| compound | symmetry | method | remark | formation energy [eV/atom] |
|---|---|---|---|---|
| Te₂As₂S | R-3m | r2SCAN+rVV10 | doubtful: it includes the strain energy of another functional's geometry | -0.05 |